Formula & Symmetry & System & Method & Result & observed \\
\hline
Ni3InP5 & P21 & - & r²SCAN+rVV10 & ρ 5.21 g/cm3; energy relative to the most stable decomposition products 126 meV per atom; cohesive energy 4.23 eV per atom; total DOS at the Fermi energy 0.35 per eV per atom & - \\
Sc2TaS5 & P63/mmc & - & r²SCAN+rVV10 & ρ 4.30 g/cm3; energy relative to the most stable decomposition products 113 meV per atom; cohesive energy 5.74 eV per atom; total DOS at the Fermi energy 0.23 per eV per atom & - \\
Cs$_{5}$InTe$_{4}$ & I222 & - & r²SCAN+rVV10 & ρ 3.95 g/cm3; energy relative to the most stable decomposition products 33 meV per atom; cohesive energy 2.79 eV per atom & - \\
CoPd$_{2}$Zn$_{3}$ & P4/mmm & - & DFT-PBEsol & ρ 10.08 g/cm3; energy relative to the most stable decomposition products 32 meV per atom; total DOS at the Fermi energy 0.23 per eV per atom & - \\
Mn7C & P4/mmm & - & DFT-r2SCAN & ρ 6.14 g/cm3; energy relative to the most stable decomposition products 29 meV per atom; cohesive energy 3.80 eV per atom; total DOS at the Fermi energy 0.54 per eV per atom & - \\
Bi2CuCoO6 & C2/c & - & r²SCAN+U+rVV10 & ρ 8.57 g/cm3; energy relative to the most stable decomposition products 105 meV per atom & - \\
BeCd$_{2}$O$_{3}$ & Pmc2$_{1}$ & - & DFT-r2SCAN & ρ 7.01 g/cm3; energy relative to the most stable decomposition products 46 meV per atom; cohesive energy 4.19 eV per atom & - \\
GaO$_{6}$Sc$_{3}$ & Ia$\bar{3}$ & - & r²SCAN+U & ρ 4.38 g/cm3 & - \\
ordered CuGa$_{0.5}$Al$_{1.5}$PSe$_{2}$ & C2 & - & r²SCAN+rVV10 & ρ 4.31 g/cm3; energy relative to the most stable decomposition products 22 meV per atom; cohesive energy 4.05 eV per atom & - \\
AsAuGe & Cc & without spin polarization & r²SCAN+rVV10 & ρ 8.96 g/cm3; cohesive energy 3.76 eV per atom & - \\
CaCoInSiV$_{4}$ & P4/mbm & - & DFT-r2SCAN & ρ 5.43 g/cm3; energy relative to the most stable decomposition products 656 meV per atom; cohesive energy 3.85 eV per atom; total DOS at the Fermi energy 0.72 per eV per atom & - \\
Au7As3 & Cmc21 & no spin & r²SCAN+rVV10 & ρ 13.76 g/cm3; cohesive energy 3.44 eV per atom; total DOS at the Fermi energy 0.377 per eV per atom & - \\
Cl$_{6}$Cu$_{2}$Ni & C2/m & - & r²SCAN+U & ρ 3.33 g/cm3; energy relative to the most stable decomposition products 25 meV per atom & - \\
C$_{2}$FIn$_{3}$ & I4/mmm & - & DFT-r2SCAN & ρ 5.34 g/cm3; energy relative to the most stable decomposition products 312 meV per atom; cohesive energy 4.20 eV per atom; total DOS at the Fermi energy 0.25 per eV per atom & - \\
Ca4HfAs4 & Pnma & - & DFT-r2SCAN & ρ 4.39 g/cm3; cohesive energy 4.16 eV per atom; total DOS at the Fermi energy 0.192 per eV per atom & - \\
iridium oxide (IrO$_{2}$) & Pnma & - & DFT-r2SCAN & ρ 10.36 g/cm3; cohesive energy 5.05 eV per atom; total DOS at the Fermi energy 0.423 per eV per atom & IrO2 (tetragonal, P42/mnm): density 11.7 g/cm³ (298 K), cohesive energy 4.6736 eV per atom (0 K) \\
Ga$_{2}$Ni$_{2}$O$_{5}$ & P2 & - & r²SCAN+U & ρ 6.25 g/cm3; energy relative to the most stable decomposition products 23 meV per atom & - \\
Cl$_{14}$Mo$_{3}$Ni$_{2}$ & P1 & - & r²SCAN+U+rVV10 & ρ 3.42 g/cm3; energy relative to the most stable decomposition products 4 meV per atom & - \\
BiGeO$_{5}$Sn & Pnn2 & - & r²SCAN+rVV10 & ρ 7.76 g/cm3; energy relative to the most stable decomposition products 107 meV per atom; cohesive energy 4.68 eV per atom & - \\
Ba3(BO3)2 & R-3m & no spin & DFT-r2SCAN & ρ 4.92 g/cm3; cohesive energy 6.23 eV per atom & - \\
B$_{16}$Rh$_{9}$Sc$_{5}$Y$_{4}$Zr$_{2}$ & P6/mmm & - & DFT-r2SCAN & ρ 6.79 g/cm3; energy relative to the most stable decomposition products 42 meV per atom; cohesive energy 6.30 eV per atom; total DOS at the Fermi energy 0.39 per eV per atom & - \\
RbSrSi2NH6F22 & P1 & - & DFT-r2SCAN & ρ 2.44 g/cm3; energy relative to the most stable decomposition products 13 meV per atom; cohesive energy 3.84 eV per atom & - \\
germanium selenide (GeSe) & P6$_{3}$mc & - & optB86b-vdW & ρ 5.14 g/cm3; energy relative to the most stable decomposition products 38 meV per atom; total DOS at the Fermi energy 0.08 per eV per atom & GeSe (orthorhombic, Pnma): density 5.52 g/cm³ \\
B$_{3}$Ni$_{5}$ & P4/ncc & - & DFT-r2SCAN & ρ 8.02 g/cm3; energy relative to the most stable decomposition products 36 meV per atom; cohesive energy 5.48 eV per atom; total DOS at the Fermi energy 0.46 per eV per atom & - \\